[ωB97M(2)//PBE0-D3(BJ)] gas-phase reaction TaF4(NEtMe) → TaF4(NHMe) + C2H4 (remark: not checked against measurements): reaction enthalpy at 298 K = 80.5 kJ/mol
[harmonic transition-state theory on rev-vdW-DF2] decomposition of adsorbed Al(CH₃)F₂ to adsorbed AlF₂ and adsorbed CH₃ on Al/Ni-terminated NiAl(110) (remark: this method missed its lab check on barriers): log10 of the forward rate constant in s⁻¹ (200 °C) = 3.7, log10 of the forward rate constant in s⁻¹ (300 °C) = 5.3, log10 of the forward rate constant in s⁻¹ (400 °C) = 6.5, log10 of the backward rate constant in s⁻¹ (300 °C, per site at unit coverages) = 10.9, log10 of the reaction probability per collision from the gas (300 °C) = 0.0
[rev-vdW-DF2] splitting of chemisorbed Si₂H₆ into adsorbed SiH₃SiH₂ and a hydrogen adatom on Si-terminated NiSi₂(111): Si-H distance in the transition state (breaking bond) = 1.73 Å, magnitude of the transition state's imaginary frequency (rigid slab) = 515 cm-1, net Bader charge on the adsorbate in the transition state = -0.23 e, zero-point correction to the forward barrier = -0.10 eV
[PBEsol on r2SCAN+rVV10 geometries] coherent, periodic (111) multilayer of perovskite-phase SrTiO₃ and LaScO₃, 1 and 1 cation planes in turn, stress-free, space group Pc, pseudocubic axes a ≤ b ≤ c (remark: not checked against measurements): mean Born effective charge of O along a = -2.88 e, mean Born effective charge of O along b = -2.91 e, mean Born effective charge of O along c = -2.91 e
[DFT (PBEsol)] Ca-substituted perovskite SrTiO₃ (4 Ca on Sr sites per 8 formula units), one quasi-random cell, (110) film at -2% biaxial strain, space group Pm, pseudocubic axes a ≤ b (remark: the same calculation in PBEsol on the r2SCAN+rVV10 structure missed its lab check; for one orientation of the dopants): optical permittivity along a = 6.05, optical permittivity along b = 5.63, optical permittivity along c = 6.09
[transition-state theory on rev-vdW-DF2//r2SCAN+rVV10] hydroxylated α-quartz SiO₂(0001) surface with a geminal silanol density of 9.7 OH/nm², etch step (*O)2SiF2 + H2O(g) → (*O)SiF2(OH) + *OH (H2O breaking the Si-O back bond), 1.44 nm² cell (remark: r2SCAN+rVV10 missed its lab check on barriers): log10 of the rate of crossing the barrier in s⁻¹ (from the gas at 1 Torr, per free site, 250 °C) = -4.9, log10 of the rate of crossing the barrier in s⁻¹ (from the gas at 1 Torr, per free site, 600 °C) = -2.2, log10 of the rate constant of crossing the barrier in s⁻¹ (from the adsorbed state, 25 °C) = -9.9, log10 of the rate constant of crossing the barrier in s⁻¹ (from the adsorbed state, 250 °C) = -0.8, log10 of the rate constant of crossing the barrier in s⁻¹ (from the adsorbed state, 600 °C) = 4.1
[rev-vdW-DF2] Langmuir–Hinshelwood step NH₃* + F* → NH₂* + HF* on the (110) surface of Mo precovered with 7.1 F per nm², 1.12 nm² cell (remark: this method missed its lab check on clean surfaces' barriers; the layer rearranges into a higher form than its reference, and a lower one may exist; an adsorbed state may be short-lived): reverse activation barrier from the separately adsorbed products = 0.19 eV
[DFT (r2SCAN)] w-AlN:Lu with Lu at 16.7% of cation sites, (0001) film at -2% biaxial strain, one quasi-random Al40Lu8N48 cell, single domain (remark: not checked against measurements): elastic constant C11 = 359 GPa, elastic constant C12 = 160 GPa, elastic constant C13 = 125 GPa, elastic constant C33 = 337 GPa, elastic constant C44 = 92 GPa
[DFT (r2SCAN)] amorphous In-Ga-Zn oxide (In:Ga:Zn = 3:1:2), O atom (bonded to 1 In and 3 Zn; 3.95 Å from the defect) at an O vacancy (charge +2; the missing O was bonded to 2 In and 1 Ga; nearest metals In at 2.3 Å, In at 2.4 Å, Ga at 2.6 Å, Zn at 3.4 Å and Ga at 3.5 Å) (remark: such values missed their lab check; a learned potential made the glass; the sign means little, as η is near 1): quadrupole coupling C_Q of ¹⁷O = 2.80 MHz, field-gradient asymmetry η = 0.96
[r2SCAN-D4/SMD//B3LYP-D4] the aqueous cleavage of the Si-Si bond of Si(SiH3)(PH2)(OH)-SiH3 (a cluster model of silicon with phosphorus) by OH⁻, 3 further explicit waters, etchant at 1 mol/L, associative path (remark: this method missed its lab check): Gibbs energy of the reactant complex relative to the separated reactants (25 °C) = -23.2 kJ/mol, Gibbs energy of the first transition state relative to the separated reactants (Si-O forms, 25 °C) = 38.5 kJ/mol, Gibbs energy of the first intermediate relative to the separated reactants (adduct, 25 °C) = 3.8 kJ/mol, Gibbs energy of the second transition state relative to the separated reactants (Si-Si breaks, 25 °C) = 25.4 kJ/mol, Gibbs energy of the second intermediate relative to the separated reactants (with the bond broken and a new group on the center, 25 °C) = -3.4 kJ/mol, Gibbs energy of the third transition state relative to the separated reactants (H transfer, 25 °C) = -7.7 kJ/mol
[RPBE//rev-vdW-DF2] splitting of chemisorbed Co(PF₃) into a cobalt adatom and adsorbed PF₃ on Co(0001) (remark: a bond is so stretched that an adsorbate may be little more than its pieces; a ligand is bound by another atom than usual; no saddle, as the path falls straight to the products; the top lies below the separated reactants or products): energy of the proposed path's top above the adsorbed reactant = -0.08 eV
[r2SCAN+rVV10] amorphous HfO2 with 6.7 OH per nm², reaction Hf(NEtMe)4 → HfC12H32N4(H)* (in which the surface's O-H bond parts, with what it took from the surface in brackets; Hf(NEtMe)4 = tetrakis(ethylmethylamido)hafnium) at a full inhibitor layer of (dimethylamino)trimethylsilane (bound by SiMe3(NMe2) + H* → SiC3H9* + C2H7N; 2.5 per nm²), 1.19 nm² cell (remark: an unconfirmed saddle; one patch of a glass that a learned potential made): Bader charge of the reacting O atom at the transition state = -1.31 e, Bader charge of the reacting H atom at the transition state = 0.57 e, Bader charge of the reacting Hf atom at the transition state = 2.40 e, Bader charge of the reacting N atom at the transition state = -1.22 e
[optB88-vdW//rev-vdW-DF2] surface reaction SiHCl₂_ads → SiCl₂_ads + H_ads on single-crystal Ir(111) (remark: the same calculation in rev-vdW-DF2 missed its lab check; the saddle is mainly another motion than the bond's breaking): activation barrier from the adsorbed reactant = 0.13 eV
[r2SCAN molecular dynamics] Si(100)-(2×1), with one NH2 and one H on each dimer, and every NH2 on the same side of the row, recoil ejection of H from the surface, kick along the outward normal to the H atom, which has 1 H-N bond to the surface and is outermost, 1.18 nm² cell at 0 K (remark: this method missed its lab check on differences between elements' cohesive energies; from the kinematics of one elastic head-on hit from behind, so not a sputtering threshold): minimum He ion energy to give the threshold recoil = 8.25 eV, minimum Ne ion energy to give the threshold recoil = 29.3 eV, minimum Ar ion energy to give the threshold recoil = 55.2 eV, minimum Kr ion energy to give the threshold recoil = 113 eV, minimum Xe ion energy to give the threshold recoil = 175 eV, minimum electron energy to give the threshold recoil = 2.43 keV
[scalar-relativistic r2SCAN] free pair of neutral neon and bromine atoms, lowest electronic state found, positive if the Br end is positive: dipole moment (1.6 Å apart) = -2.58 D, dipole moment (1.8 Å apart) = -1.84 D, dipole moment (2 Å apart) = -1.24 D, dipole moment (2.2 Å apart) = -0.81 D, dipole moment (2.4 Å apart) = -0.51 D, dipole moment (2.6 Å apart) = -0.32 D
[harmonic transition-state theory on optB88-vdW//rev-vdW-DF2] reaction Ru(C6H6)(chd)* → Ru(cyclo[CCHCHCHCHCH])(chd)* + H* on Ru(0001) precovered with 1.3 C6H6 per nm², 1.59 nm² cell, chd: 1,3-cyclohexadiene (remark: the same calculation in rev-vdW-DF2 missed its lab check on clean surfaces' barriers; the barrier may be too high, as the path starts above the reactants' lowest state; any barrier to entering the layer is left out): log10 of the reaction probability per collision from the gas (300 °C, if the layer doesn't block it) = 0.0
[ωB97X-D3(BJ)] gaseous n-C5H12, name: pentane: zero-point energy = 4.398 eV
[RPA on r2SCAN's orbitals] interstitially incorporated K in amorphous Ga₂O₃, charge +1, mean over cells (remark: not checked against measurements; a learned potential made the glass; a lower path may be missing; from 1 of 2 cells): change from r2SCAN in the barrier to migrate 10 Å from its lowest site = 0.09 eV
[ωB97M-V//r2SCAN+rVV10] CHF₃ adsorbed on hydroxylated wurtzite ZnO(101̄0), with 3.0 terminal OH, 3.0 bridging OH and 3.0 H₂O per nm², coverage 0.75 per nm², intact (remark: not checked against measurements): adsorption energy (negative if bound) = -0.32 eV
[rev-vdW-DF2] Na adatom on free-standing 1H-TaS₂ monolayer with a Ta monovacancy, where it lands (remark: the same calculation in r2SCAN+rVV10 missed its lab check): distance from the sheet's mid-plane = 3.50 Å
[rev-vdW-DF2] reaction SiH₂CH₂CHCH₂* → CH₂CHCH₂* + SiH₂* on Ni-terminated δ-Ni₂Si(100) (axes b < a < c): C-Si distance in the transition state (breaking bond) = 3.33 Å, magnitude of the transition state's imaginary frequency (rigid slab) = 100 cm-1, net Bader charge on the adsorbate in the transition state = -0.23 e, zero-point correction to the forward barrier = -0.05 eV
[DD-PBE0] F on O's site in amorphous InGaZnO4 (cooled at 3 K/ps), at an O site originally bonded to Ga at 1.85 Å, Zn at 1.97 Å, Zn at 2.14 Å, In at 2.21 Å (remark: a learned potential made the glass; not checked against measurements; one site in one model; includes a lasting rearrangement of the glass): transition level below conduction band (+1/-1) = -0.46 eV
[optB88-vdW//rev-vdW-DF2] the reaction Al(CH3CH(CH2)CH3)2(Cp)* → Al(CH3CH(CH2)CH3)2* + (Cp)* on Al/Co-terminated CoAl(110) (remark: the same calculation in rev-vdW-DF2 missed its lab check; the barrier may be too low, as DFT didn't follow the whole path): activation barrier from the adsorbed reactant = 0.53 eV, energy of the transition state relative to the gas-phase reactant = -2.28 eV
[hybrid DFT (HSE06)] Cu2O (space group Pn-3m), S on O's site, with the pure elements as reservoirs (remark: not checked against measurements): formation energy with Fermi level in mid gap = 1.16 eV, most stable charge with Fermi level in mid gap = 0.00 e, formation energy with Fermi level at valence band top (charge 0) = 1.16 eV
[PBE0-D3(BJ)] gaseous WO2Cl2: dipole moment = 1.99 D, HOMO energy = -9.70 eV, calculated HOMO-LUMO gap = 6.40 eV, zero-point energy = 24.3 kJ/mol, standard entropy at 298 K = 344 J/(mol K)
[DFT (PBEsol)] amorphous Ti72Si18N10, melt-quenched (remark: a learned potential made the glass): shortest distance from N to the nearest N = 2.71 Å, shortest distance from N to the nearest Si = 3.02 Å, shortest distance from N to the nearest Ti = 1.91 Å, shortest distance from Si to the nearest Si = 2.25 Å, shortest distance from Si to the nearest Ti = 2.40 Å, shortest distance from Ti to the nearest Ti = 2.27 Å
[DFT (PBEsol)] intermetallic RhAl (space group Pm3̄m), randomly distributed substitutional Al on Rh sites, 2.8 per 100 lattice sites, or 6% of the Rh sites: shortest distance from Rh to the nearest Rh = 2.94 Å, shortest distance from Rh to the nearest Al = 2.51 Å, shortest distance from Al to the nearest Al = 2.61 Å
[PBE0-D3(BJ)/SMD//B3LYP-D4 with no outer waters] the aqueous conversion of [Cu(C6H4NO2)(H2O)4]⁺ (octahedral, doublet, ligand bound by 1 carboxyl O and 1 ring N) to [Cu(C6H4NO2)(H2O)2]⁺ (square planar, doublet, ligand bound by 1 carboxyl O and 1 ring N), balanced by liquid water; ligand, in any protonation state: picolinate (remark: not checked against measurements): standard Gibbs energy change at 25 °C = 6.3 kJ/mol
[rev-vdW-DF2] the reaction SiH3OCH(CH2N(CH3)2)(CH3)* → dmap* + SiH3* on Ni(111), dmap: 1-dimethylamino-2-propoxide (remark: not checked against measurements): reaction energy (each species adsorbed separately) = -1.61 eV
[B2GP-PLYP-D3(BJ)//ωB97X-D3(BJ)] the gas-phase dissociation RuCl2 → RuCl + Cl (remark: not checked against measurements): bond dissociation energy at 0 K = 3.91 eV
[LAK on r2SCAN geometries] non-crystalline In–Ga–Zn oxide with [In]:[Ga]:[Zn] = 1:2:1, Ga atom (bonded to 5 O at 1.82 to 1.99 Å), defect-free, quenched sample 1 (remark: such values missed their lab check; a learned potential made the glass): quadrupole coupling C_Q of ⁷¹Ga = -15.5 MHz
[PBE0-D3(BJ)/SMD//B3LYP-D4] Si–H bond scission by HF(aq) in the Si(SiH₃)(OH)₂–H cluster model of Si, 3 further explicit waters, etchant at 1 mol/L, associative path (remark: this method missed its lab check): Gibbs energy barrier at 25 °C (largest rise from the reactants or any minimum reached first) = 55.8 kJ/mol, log10 of the Eyring rate per bond in s⁻¹ (25 °C, 1 mol/L of etchant) = 3.0